Computed values

formula & case & method & remark & result \\
\hline
clean NiAl(110) surface & ordered monolayer of the thiol C12H23F3S (R-SH → RS* + ½ H2, R = 12,12,12-trifluorododecyl), 4.33 molecules per nm², 1 per cell & optB88-vdW on rev-vdW-DF2 geometries & this kind of calculation missed its lab check; such changes were mostly too negative; noisy by about 0.05 eV & ΔΦ -0.16 eV \\
uncovered (0001) surface of the hexagonal phase of La$_{2}$O$_{3}$ & ordered monolayer of the thiol C18H38S (R-SH → RS* + H*, R = octadecyl, H* on a surface anion), 3.74 molecules per nm², 2 per cell & r2SCAN+rVV10 on rev-vdW-DF2 geometries & this kind of calculation missed its lab check; such changes were mostly too negative; includes a rearrangement of the surface & ΔΦ (vacuum level shift, no band bending) -0.42 eV \\
bare Ag(111) surface & ordered monolayer of the phosphonic acid C10H6F17O3P (R-PO(OH)2 → RPO3* + H2, R = 1H,1H,2H,2H-perfluorodecyl), 2.78 molecules per nm², 1 per cell & optB88-vdW on rev-vdW-DF2 geometries & this kind of calculation missed its lab check; such changes were mostly too negative; noisy by about 0.05 eV & ΔΦ 2.02 eV \\
clean RuAl(110) surface & ordered monolayer of the alkyne C14H26 (R-C≡CH → RCC* + ½ H2, R = dodecyl), 3.19 molecules per nm², 2 per cell & optB88-vdW on rev-vdW-DF2 geometries & this kind of calculation missed its lab check; r2SCAN+rVV10's magnetism here may be an artefact; such changes were mostly too negative; noisy by about 0.05 eV & ΔΦ -1.03 eV \\
bare Al(111) surface & ordered monolayer of the alcohol C18H38O (R-OH → RO* + ½ H2, R = octadecyl), 3.63 molecules per nm², 1 per cell & r2SCAN+rVV10 on rev-vdW-DF2 geometries & this kind of calculation missed its lab check; such changes were mostly too negative; a thicker slab binds a little more weakly & ΔΦ -1.54 eV \\
bare Ni(111) surface & ordered monolayer of the phosphonic acid C18H39O3P (R-PO(OH)2 → RPO3* + H2, R = octadecyl), 3.21 molecules per nm², 1 per cell & optB88-vdW on rev-vdW-DF2 geometries & this kind of calculation missed its lab check; such changes were mostly too negative; noisy by about 0.05 eV & ΔΦ -0.88 eV \\
hydroxylated rutile SnO2(110), with 4.7 terminal OH and 4.7 bridging OH per nm² & ordered monolayer of the silanetriol C10H7F17O3Si (O-H* + R-Si(OH)3 → O-Si(OH)2R* + H2O, R = 1H,1H,2H,2H-perfluorodecyl), 2.33 molecules per nm², 1 per cell & optB88-vdW on rev-vdW-DF2 geometries & this kind of calculation missed its lab check; sensitive to the slab's thickness; such changes were mostly too negative; the silanes aren't cross-linked & ΔΦ (vacuum level shift, no band bending) 1.36 eV \\
clean AlN(10$\bar{1}$0) surface & ordered monolayer of the phosphonic acid C11H25O4P (R-PO(OH)2 → RPO3H* + H*, R = 11-hydroxyundecyl, H* on a surface anion), 2.59 molecules per nm², 2 per cell & rev-vdW-DF2 & this kind of calculation missed its lab check; such changes were mostly too negative; protons moved, so the layer isn't quite the equation's product & ΔΦ (vacuum level shift, no band bending) 0.64 eV \\